Hf6C5N in No. 12 was studied in r2SCAN, where its volumetric mass density equals 12.83 g cm⁻³, its cohesive energy (E_coh) equals 8.02 eV per atom and its total density of states (TDOS) at EF equals 0.137 per eV per atom.
Within r2SCAN, CuBC4N4 in No. 215 is found to have an E_form of 0.2 eV per atom.
Within r2SCAN+rVV10, MgGa2GeN4 in No. 31 is found to have an E_form of -0.7 eV per atom.
Y2C electride was studied in r2SCAN+D4, where its E_form equals -0.4 eV per atom.
SrSmAlO4 in No. 107 was studied in r2SCAN+rVV10, where its energy of the next band above the CBM at the same k-point, relative to the CBM equals 1.75 eV, its minimum energy spacing between the highest and second-highest valence bands near the band edge equals 0.05 eV, its hole effective mass in the lightest direction equals 0.91 m_e, its largest principal effective mass of holes equals 39.97 m_e, its magnitude of the exchange splitting of the valence band edge equals 0.00 eV and its energy separation between the highest and second-highest valence bands at the VBM k-point equals 0.13 eV.
a (001)-oriented PbFCl-type LaSF surface was studied in r2SCAN+rVV10, where its electron affinity χ from a semilocal functional equals 4.78 eV and its ionization potential (semilocal DFT) equals 6.60 eV.
Within r2SCAN, Ta6OsPt in No. 200 is found to have a V/N of 17 Å^3/atom.
Within the study of doping limits (r2SCAN+rVV10, against HSE06's band edges), Li2ZrN2 in No. 164 is found to have an n-type Fermi-level limit below EC of 0.03 eV.
Within the study of a defect in HSE06 (with r2SCAN+rVV10's lattice and size correction), a Li atom occupying a Cd lattice site (LiCd) in Cd3BeSe4 in No. 215 is found to have a donor ionisation energy EC − ED calculated with HSE06 of 1.76 eV, an EA − E_VBM of the defect (HSE06) of 0.37 eV and a min(ET − EV, EC − ET) for the deepest defect level in HSE06 of 0.37 eV.
Within r2SCAN, Pr4CuS3 in No. 166 is found to have a volumetric mass density of 5.98 g cm⁻³, an energy above the lowest-energy combination of other phases of 50 meV per atom and a total density of states (TDOS) at EF of 0.61 per eV per atom.
a (010)-oriented BaYF5 surface in No. 15 was studied in r2SCAN, where its specific surface energy equals 0.5 J m⁻².
Within RPBE, a (001)-oriented Pd5InSe surface in No. 123 is found to have an adsorption energy of atomic oxygen at the GGA-RPBE level of 1.867 eV, an OOH adsorption energy (RPBE) of 4.21 eV and a RPBE-calculated ΔE_ads(O) − ΔE_ads(OOH) of -2.34 eV.
AlVO3 in No. 148 was studied in HSE06 (remark: without LO-TO splitting), where its highest phonon wavenumber at q = 0 (without LO–TO splitting) equals 745 1/cm.
Within the study of doping limits (r2SCAN+rVV10, against HSE06's band edges), Cd2Ge2SbAs3 in No. 5 is found to have an n-type Fermi-level limit below EC of -0.43 eV, a Fermi-level limit for hole doping, measured upward from the top of the valence band of -0.32 eV and a lower of the n-type and p-type doping limits of -0.43 eV.
Al2GeTe in No. 122 was studied in HSE06, where its calculated Eg equals 1.6 eV.
Zr5BN4 in No. 87 was studied in RPBE, where its CO adsorption energy (RPBE) equals -1.303 eV.